DFT results

hydroxylated α-cristobalite SiO2(101) (4.9 OH/nm², single silanols), etch step (*O)3SiF + HF(g) + H2O(g) → (*O)2SiF2 + *OH + H2O(g) (HF breaking the Si-O back bond, with H2O as the proton's relay; biaxially strained by -4%), periodic slab with a lateral area of 1.50 nm² | transition-state theory on rev-vdW-DF2//r2SCAN+rVV10 (remark: r2SCAN+rVV10 missed its lab check on barriers; the products lie above the transition state) | log10(k/s⁻¹) for barrier crossing from the adsorbed state at 25 °C: -10.5 | log10(k/s⁻¹) for barrier crossing from the adsorbed state at 250 °C: -0.9 | log10(k/s⁻¹) for barrier crossing from the adsorbed state at 600 °C: 4.2
(0001) surface of β-Si3N4 terminated by NH2 (6.0 nm⁻²) and NH (6.0 nm⁻²), etch step (*N)2(*NH)Si(OCH3) + HF(g) + H2O(g) → (*N)2(*NH)SiF + CH3OH(g) + H2O(g) (HF replacing OCH3, with H2O as the proton's relay), periodic slab with a lateral area of 1.50 nm² | transition-state theory on RPBE//r2SCAN+rVV10 (remark: r2SCAN+rVV10 missed its lab check on barriers; a lower path may exist; a proton is already shared or passed in the adsorbed state) | log10(k/s⁻¹) for barrier crossing from the adsorbed state at 25 °C: -25.5 | log10(k/s⁻¹) for barrier crossing from the adsorbed state at 250 °C: -9.9 | log10(k/s⁻¹) for barrier crossing from the adsorbed state at 600 °C: -1.7
otherwise chlorine-covered germanium (001)-(2×1) surface, reaction AsH2C(CH3)3(g) → AsHC(CH3)3* + H* (dissociative adsorption) at the two atoms of one dimer (bare Ge and bare Ge), 2.56 nm² slab cell | transition-state theory on rev-vdW-DF2//r2SCAN+rVV10 (remark: r2SCAN+rVV10 missed its lab check on barriers) | log10(k/s⁻¹) from the adsorbed state at 300 °C: 4.6 | log10(k/s⁻¹) from the adsorbed state at 400 °C: 5.9 | log10(k/s⁻¹) from the adsorbed state at 500 °C: 6.8
Si(100)-(2×1), with one F on each dimer atom, etch step (*Si)2(*SiF)SnF + HF(g) → (*Si)2SnF2 + *SiHF (HF breaking the Sn-Si dimer bond; Sn in place of the reacting Si atom), 1.18 nm² cell | transition-state theory on RPBE//r2SCAN+rVV10 (remark: r2SCAN+rVV10 missed its lab check on barriers) | log10(k/s⁻¹) for barrier crossing from the adsorbed state at 25 °C: -8.4